| Crystal | Symmetry | Functional | Result |
|---|---|---|---|
| Ga₂Rh₅Ca₂Si | P4/mbm | DFT-r2SCAN | formation energy -0.70 eV per atom |
| Ti3Au4Al | I4/mmm | DFT-r2SCAN | field gradient Vzz (Al) 1.43 ×10²¹ V/m²; field gradient's asymmetry (Al) 0.00; quadrupole coupling size (Al) 5.08 MHz; highest NQR line (Al) 1.52 MHz |